According to HSE06 on r²SCAN+rVV10 geometries, a substrate-free Hf₀.₅Zr₀.₅O₂ film 6 cation layers thick, cut parallel to the (100) plane of the antipolar Pbca crystal (indexed on a 10.0 × 5.2 × 5.1 Å cell, Hf and Zr in alternate planes, at +3% biaxial strain, bare) (remark: this method missed its lab check; the k-mesh can miss a band edge) has a bulk-referenced ionization potential (average of the two surfaces) of 8.72 eV.

At the HSE06 on r²SCAN+rVV10 geometries level, an unsupported (111) nanosheet of 3 cation layers taken from the cubic P-43m polymorph of ZrO₂ (bare, held to its symmetry) (remark: this method missed its lab check; keeps its phase only while its symmetry is held; the k-mesh can miss a band edge) shows an IP (bulk VBM, higher-vacuum-level side) of 8.33 eV and an IE from the bulk valence band edge (lower-E_vac face) of 8.28 eV.

According to one-shot HSE06 on r²SCAN+rVV10 orbitals and geometries, an isolated slab with 6 metal-atom layers built from bulk P42/nmc HfO₂ in the (101) orientation (indexed on a 3.6 × 3.6 × 5.2 Å cell, bare, doped with 1 N for O and 1 F for O per 45 Å² cell, dopants in the middle layers) (remark: not checked against measurements; the doped film is only metastable; the k-mesh can miss a band edge) has an ionization energy of the surface with the higher vacuum level of 7.87 eV, an ionisation energy on the lower-vacuum-level side of 7.76 eV, a higher-vacuum-level-side electron affinity of 1.97 eV, an electron affinity χ at the face with the lower vacuum level of 1.87 eV and a computed VBM–CBM gap (counting any surface states) of 5.9 eV.

According to one-shot HSE06 on r²SCAN+rVV10 orbitals and geometries, an unsupported (10-10) slab of corundum-type α-Al₂O₃ (space group R-3c) containing 9 cation layers (indexed on a 4.8 × 4.8 × 13.0 Å cell, bare) (remark: not checked against measurements; the k-mesh can miss a band edge) has a mean ionization potential (IP) of the top and bottom surfaces of 8.08 eV, a mean electron affinity of the two faces of 2.53 eV and a computed VBM–CBM gap (counting any surface states) of 5.5 eV.

According to HSE06 on r²SCAN+rVV10 geometries, a free-standing (001) film of 6 cation layers cut from anatase (I41/amd) TiO2 (at -2% biaxial strain, bare) (remark: not checked against measurements; the k-mesh can miss a band edge) has a mean ionization potential (IP) of the top and bottom surfaces of 7.70 eV, a mean electron affinity of the two faces of 4.14 eV and a computed VBM–CBM gap (counting any surface states) of 3.5 eV.

According to one-shot HSE06 on r²SCAN+rVV10 orbitals and geometries, a (001)-cut slab of alpha-PbO₂-type GeO₂ (Pbcn) with 5 cationic layers and vacuum on both sides (indexed on a 4.3 × 5.3 × 4.8 Å cell, bare) (remark: not checked against measurements; the k-mesh can miss a band edge) has a mean ionization potential (IP) of the top and bottom surfaces of 9.99 eV, a mean electron affinity of the two faces of 5.47 eV and a computed VBM–CBM gap (counting any surface states) of 4.5 eV.

According to one-shot HSE06 on r²SCAN+rVV10 orbitals and geometries, a (11-20)-cut slab of B4 (wurtzite, P63mc) AlN with 3 cationic layers and vacuum on both sides (bare) (remark: this method missed its lab check; the k-mesh can miss a band edge) has a bulk-referenced ionization potential (average of the two surfaces) of 6.54 eV.

According to r²SCAN+rVV10, an isolated slab with 6 metal-atom layers built from bulk P42/nmc HfO₂ in the (101) orientation (indexed on a 3.6 × 3.6 × 5.2 Å cell, bare, doped with 2 Lu for Hf and 1 O vacancy per 45 Å² cell, dopants in the middle layers) (remark: not checked against measurements; includes the doped film's leaving its phase; the k-mesh can miss a band edge; 4f levels left out) has an ionization energy of the surface with the higher vacuum level of 6.74 eV, an ionisation energy on the lower-vacuum-level side of 6.50 eV, a higher-vacuum-level-side electron affinity of 2.40 eV, an electron affinity χ at the face with the lower vacuum level of 2.16 eV and a computed VBM–CBM gap (counting any surface states) of 4.3 eV.